When W4GeSi7 [P4mm] is calculated with DFT (r2SCAN), the majority-minus-minority spin polarisation of the current is 0.00 %, the smallest unscreened plasma frequency for any polarisation direction is 2.60 eV, the maximum plasma frequency over all directions is 2.85 eV, the ρλ is 52.5 10⁻¹⁶ Ω m², the ρλ figure of merit along the optimum axis is 47.2 10⁻¹⁶ Ω m² and the ρλ along the worst axis is 55.6 10⁻¹⁶ Ω m².

When PPb [#107] is calculated with DFT (r2SCAN), the majority-minus-minority spin polarisation of the current is 0.00 %, the smallest unscreened plasma frequency for any polarisation direction is 2.27 eV, the maximum plasma frequency over all directions is 8.20 eV, the ρλ is 13.5 10⁻¹⁶ Ω m², the ρλ figure of merit along the optimum axis is 9.4 10⁻¹⁶ Ω m² and the ρλ along the worst axis is 101.5 10⁻¹⁶ Ω m².

When RaGaSi5 [Pnma] is calculated with DFT (r2SCAN), the majority-minus-minority spin polarisation of the current is 0.00 %, the smallest unscreened plasma frequency for any polarisation direction is 0.90 eV, the maximum plasma frequency over all directions is 5.79 eV, the ρλ is 38.9 10⁻¹⁶ Ω m², the ρλ figure of merit along the optimum axis is 14.4 10⁻¹⁶ Ω m² and the ρλ along the worst axis is 384.2 10⁻¹⁶ Ω m².